We ran r²SCAN+U on monoclinic Fe4MgO8Ti [C2/m] and found that its average volume per atom is 10.8 Å³/atom.
When hcp In (no spin) is calculated with PBE, the modulus of elasticity in shear is 4 GPa and the elastic modulus is 12 GPa. When In (A6, I4/mmm) is measured, the shear modulus is 3.68 GPa. When In (face-centred tetragonal, I4/mmm) is measured, the Young's modulus is 11 GPa.
We ran r²SCAN+rVV10 on K4WO4Te [P3m1] and found that its average volume per atom is 24.6 Å³/atom.
We ran PBE on tetragonal BrCuHf2 [P4/nmm] and found that its theoretical band-gap energy is 0.00 eV.
When AgVF8 [P-1] is calculated with r²SCAN+U, the average volume per atom is 13.0 Å³/atom.
When hexagonal H3LaPd [P-6m2] is calculated with r2SCAN, the enthalpy of formation is -0.51 eV atom⁻¹.
When NaHg4F5 [I4/mmm] is calculated with r2SCAN, the ρ is 9.02 g/cm³, the energy relative to competing phases is 93 meV per atom and the cohesive energy E_c is 2.32 eV atom⁻¹.
We ran r²SCAN+U on orthorhombic GeK2O3 [Cmc21] and found that its average volume per atom is 18.1 Å³/atom.
We ran r²SCAN+rVV10 on rhombohedral Bi2Cu3Rb3 [R-3m] and found that its theoretical band-gap energy is 1.35 eV.
When ThTe2Se [P21/m] is calculated with HSEsol, the theoretical E_g (direct) is 1.36 eV, the ρ is 7.11 g/cm³ and the energy relative to competing phases is 99 meV per atom.
We ran DD-r²SCANH with spin-orbit coupling on orthorhombic CaMg7O40Te16 [P222] and found that its theoretical band-gap energy is 5.76 eV.
We ran PBE on Cs2KAs [P213] and found that its enthalpy of formation is -0.21 eV atom⁻¹.
When RbFe(SO4)2 [C2/m] is calculated with r2SCAN, the theoretical band-gap energy is 1.92 eV.
When Co2Mn3O8 [R3m] is calculated with r2SCAN, the enthalpy of formation is -1.73 eV atom⁻¹.
We ran r2SCAN on orthorhombic AgCuS [Cmcm] and found that its enthalpy of formation is -0.18 eV atom⁻¹.
We ran r2SCAN on tetragonal CoKS2 [I-4m2] and found that its ρ is 3.10 g/cm³, its cohesive energy E_c is 3.64 eV atom⁻¹ and its Fermi-level density of states is 0.657 per eV per atom.
We ran r2SCAN on orthorhombic PbPd2Sn3 [Fmm2] and found that its ρ is 9.87 g/cm³, its energy relative to competing phases is 92 meV per atom, its cohesive energy E_c is 3.71 eV atom⁻¹ and its Fermi-level density of states is 0.43 per eV per atom.
We ran PBE on cubic Al3Ir [Pm-3n] and found that its theoretical band-gap energy is 0.00 eV.
We ran r2SCAN on hexagonal C4K3Pt2Rb [P63mc] and found that its enthalpy of formation is -0.14 eV atom⁻¹.
We ran HSE06+D3 on tetragonal AgGeInSe4 [I-4] and found that its enthalpy of formation is -0.43 eV atom⁻¹.
We ran r²SCAN+rVV10 on BiBO3 [R3m] and found that its net spin moment is 0.00 μB/atom.
When monoclinic LiHCO3·H2O [Pc] is calculated with r²SCAN+rVV10, the average volume per atom is 8.2 Å³/atom.
When LiAl3Sb2Te2 [P-4m2] is calculated with HSE06, the theoretical band-gap energy is 2.01 eV.
We ran r2SCAN on Lu4Ga2O [I4/mmm] and found that its ρ is 9.61 g/cm³, its cohesive energy E_c is 4.95 eV atom⁻¹ and its Fermi-level density of states is 0.167 per eV per atom.
We ran r²SCAN+rVV10 on monoclinic Ca2O3Pb [P21/m] and found that its modulus of elasticity in shear is 31 GPa and its elastic modulus is 82 GPa.
When monoclinic H6I2N2Ni [Cm] is calculated with r²SCAN+rVV10, the max. atomic moment is 1.40 μB, the magnetization is 0.00 T and the energy advantage of parallel spin alignment over the best alternative arrangement is -63.7 meV per magnetic atom.
When CsBiP2S6 [P21] is calculated with DD-r²SCANH with spin-orbit coupling, the E_g^dir − E_g (DD-r2SCANH) is 0.07 eV.
When monoclinic Hf3Se5Te [Cm] is calculated with r²SCAN+rVV10, the ρ is 7.21 g/cm³, the energy relative to competing phases is 15 meV per atom and the cohesive energy E_c is 5.44 eV atom⁻¹.
When hexagonal GaLa3P2Pd3 [P63/mmc] is calculated with r2SCAN, the ρ is 7.30 g/cm³, the cohesive energy E_c is 4.97 eV atom⁻¹ and the Fermi-level density of states is 0.39 per eV per atom.
When cubic CrO4Sr2 [Fd-3m] is calculated with r²SCAN+U, the ρ is 4.60 g/cm³.
When Fe2VO4F2 [P42/mnm] is calculated with r²SCAN+U, the net spin moment is 0.00 μB/atom.
We ran PBE on rhombohedral Be3Mo [R-3m] and found that its net spin moment is 0.00 μB/atom.